Computed values

compound; symmetry; case; functional; remark; result
vacuum-separated HfO2 (001) slab containing 6 cation planes and constructed from the tetragonal structure (space group P42/nmc); -; indexed on a 3.6 × 3.6 × 5.2 Å cell, with 2 HCl taken up on each face per 25 Å² cell; one-shot HSE06 on r2SCAN+rVV10 orbitals and geometries; "not checked against measurements; the bare film is only metastable"; binding energy per adsorbed HCl relative to the pristine film (negative for favorable binding) -1.100 eV
reaction YCl3(g) + SiH3N(CH3)2(g) → Y(N(CH3)2)Cl2(g) + SiH3Cl(g) (ligand exchange); -; -; PW6B95-D3(BJ)//ωB97X-D3(BJ); not checked against measurements; 298 K reaction enthalpy 64.1 kJ mol⁻¹
amorphous InGaZnO4 with 6.9 OH per nm²; -; "band of the Zr-O stretch of O bonded to two Zn and Zr (mixed with the symmetric Zn-O stretch of O bonded to two Zn and Zr; one mode per cell) at the reacting site after the step O-ZrCl3* + H2O → O-ZrCl2(OH)* + HCl (earlier: ZrCl4 binds at O-H and loses Cl as HCl), 1.2 nm² cell"; GGA-PBEsol; "not checked against measurements; one small patch, and a learned potential made the glass; other bonds also changed, which the equation doesn't show; the product may have lower forms; rough, from few k-points"; infrared intensity per cell, sum of the two in-plane polarizations 120 km/mol
transition state of the gas-phase protolysis MoCp2Cl2 + CH3OH → Mo(CH3O)CpCl2 + CpH; -; singlet path; ωB97X-D3(BJ); spin-contaminated; "modulus of the imaginary frequency ω‡ 989 cm-1; sum of Hirshfeld atomic charges Σq over the fragment from reactant 1 0.02 e; magnitude of the net spin population on the first reactant's atoms 0.01"
elementary step SiH3F* → SiH3* + F* on the Si-terminated (210) surface of HfSi (cell with b < c < a); -; -; rev-vdW-DF2; this method missed its lab check; "activation barrier relative to the adsorbed reactant 0.53 eV; E_TS − E(gas-phase reactant) -0.88 eV"
Al1 Mo3; Pm-3n, #223; Cr3Si-type structure, in tension along [110], other stresses relaxed; r²SCAN; -; "transverse strain perpendicular to the loading direction and to [001] at 15% tensile strain -4.8 %; transverse strain perpendicular to the loading direction and to [001] at 17.5% tensile strain -5.5 %; transverse strain perpendicular to the loading direction and to [001] at 20% tensile strain -6.1 %; transverse strain perpendicular to the loading direction and to [001] at 22.5% tensile strain -6.8 %; transverse strain perpendicular to the loading direction and to [001] at 25% tensile strain -7.3 %; transverse strain perpendicular to the loading direction and to [001] at 27.5% tensile strain -7.9 %"
zircon-type HfSiO4; -; complex of a lanthanum-on-hafnium substitution and a phosphorus-on-silicon substitution (La_Hf–P_Si), charge +1, spin 1/2, about C2v symmetry; r2SCAN on HSE06 geometries; not a gapped ground state in this method; "spin population summed over all Hf atoms -0.03 electrons; spin population summed over all La atoms 0.02 electrons; spin population summed over all O atoms 1.02 electrons; spin population summed over all P atoms 0.00 electrons; spin population summed over all Si atoms -0.02 electrons"
an antiparallel bilayer of MgCl2 on PtS2 in AbC BaC stacking; -; sites lettered from the bottom, anions in capitals, strained to a common lattice; rev-vdW-DF2 with spin-orbit coupling; not checked against measurements; calculated band gap 1.7 eV
hydroxylated monoclinic ZrO2(001), with 7.5 bridging OH per nm²; -; "C atom (in C6H17HfN2O; bonded to 2 H, N and C; one of 2 alike) of the adsorbed product of the step O-Hf(NEtMe)3* + H2O → O-Hf(NEtMe)2(OH)* + HNEtMe (earlier: Hf(NEtMe)4 binds at O-H and loses NEtMe as HNEtMe), coverage 0.93 per nm²"; HSE06 ΔSCF on r2SCAN+rVV10 geometries; "not checked against measurements; the product may have lower forms"; E_B(C 1s) − E_B(C 1s of C bonded to 2 H, N and C in gas-phase Hf(NEtMe)4) -0.59 eV
shorted metal-ferroelectric-metal structure of Pca2_1 Hf0.5Zr0.5O2(001) with W(110) as top and bottom electrodes; -; 8 cation planes thick, ordered alloy, bcc W strained to fit the film, abrupt single-domain model, polarization counted from cubic fluorite, polarized from bottom to top, with one added O atom between cation planes 2 and 3 from the bottom, one per 79 Å², neutral cell; PBEsol with a finer k-mesh on r2SCAN+rVV10 geometries; "not checked against measurements; the added atom left the layer that it was put in"; ΔE_f(added O), O2 reference at 0 K, uncorrected -0.95 eV
3C-SiC; F-43m; C on Si's site next to N on C's site, in its lowest form at each charge; DD-r2SCAN; not checked against measurements; "(0/+) level relative to the valence band maximum 1.82 eV; pressure derivative of the (+1/0) level position above the valence-band maximum 8 meV/GPa; pressure coefficient of the energy separation from the (+1/0) level up to the CBM -10 meV/GPa"
shorted metal-ferroelectric-metal structure of Pca2_1 ZrO2(001) with Mo(110) as top and bottom electrodes; -; 8 cation planes thick, bcc Mo strained to fit the film, abrupt single-domain model, polarization counted from cubic fluorite, with 1/2 O removed for each outermost cation at its top interface, polarized away from the top interface, at the interface that the polarization points away from; r2SCAN+rVV10; not checked against measurements; "N_contacts/A for O(film)–Mo(electrode) 8.8 per nm²; shortest contact distance between film O and electrode Mo atoms 2.08 Å; average O–Mo contact length (O in the film, Mo in the electrode) 2.16 Å; N_contacts/A for Zr(film)–Mo(electrode) 26.3 per nm²; shortest contact distance between film Zr and electrode Mo atoms 2.76 Å; average Zr–Mo contact length (Zr in the film, Mo in the electrode) 3.36 Å"